orthorhombic Ag2SbGaSe4 (Aem2) by SevenNet-l3i5 (machine-learned potential) => volume 28.8 Å³/atom